Calculated properties

We ran DFT-r2SCAN on a substitutional Mg impurity at the Ga site (MgGa) (site 1 of 4) in monoclinic Ga$_4$N$_2$PAs (Pm) (sublattice concentration 1/16) and found that its average DOS within approximately ±0.4 eV of the Fermi level is 0.122 states/eV per atom.